[r²SCAN] Ra2HfO4 (I4/mmm, tetragonal): net magnetic moment μ = 0.00 μB/atom
[r²SCAN] LiCo2Sn (Fm-3m, cubic): largest site-resolved magnetic moment = 1.50 Bohr magnetons, net magnetization = 0.00 T, spin polarization ratio at the Fermi energy (absolute value) = 0.0 %, ferromagnetic stabilization energy relative to the lowest competing magnetic order = -114 meV per magnetic atom
[diffusion Monte Carlo on cohesion (with LDA's fixed nodes)] monoclinic ZrO2 (P21/c, monoclinic): DMC cohesive energy = 7.73 eV per atom [measured: cohesive energy = 7.562 eV per atom (monoclinic, 0 K)]
[r2SCAN+rVV10] HgCr2O4 (Fd-3m, cubic) (remark: the magnetic order is undecided): net magnetic moment μ = 0.86 μB/atom
[r²SCAN] CsBrO3 (R3m, rhombohedral): net magnetic moment μ = 0.00 μB/atom
[r2SCAN+rVV10] TlInSnS4 (P2/m, monoclinic): atomic volume = 26.5 A^3/atom
[r2SCAN+rVV10] La(CN2)I (P21/m): formation energy with respect to competing phases = 5 meV per atom
[r²SCAN] Mn2GeO6 (P42/mnm, tetragonal): largest site-resolved magnetic moment = 2.43 Bohr magnetons, net magnetization = 0.00 T, ferromagnetic stabilization energy relative to the lowest competing magnetic order = -35.6 meV per magnetic atom
[HSE06] CoFe3O6 (Cm, monoclinic): atomic volume = 10.9 A^3/atom
[HSEsol] Rb2WCl6 (I4/mmm): computed bandgap energy = 1.19 eV
[r²SCAN] Rb2CrHf2O6 (C2/m): density ρ = 6.42 g/cm3, formation energy with respect to competing phases = 102 meV per atom, cohesive energy = 5.95 eV per atom
[r²SCAN] Pd3F10 (C2/m): formation energy from the elements = -1.39 eV per atom
[r²SCAN] Ba(OH)2 (Cc, monoclinic): formation energy from the elements = -1.92 eV per atom [measured: Ba(OH)2 (phase not stated): formation enthalpy = -944.7 kJ/mol (298 K)]
[r2SCAN+U] AgCoF3 (C2/m) (remark: the magnetic order is undecided): largest site-resolved magnetic moment = 2.64 Bohr magnetons, net magnetization = 0.48 T, ferromagnetic stabilization energy relative to the lowest competing magnetic order = 0.0 meV per magnetic atom
[r²SCAN] Ni3SnP2 (Cmc21): occupied Ni d-band center = -2.88 eV
[r²SCAN] MnB (I41/amd, tetragonal): formation energy from the elements = -0.46 eV per atom [measured: MnB (orthorhombic, Pnma): formation enthalpy = -75.3 kJ/mol, or -0.39 eV/atom (298.15 K)]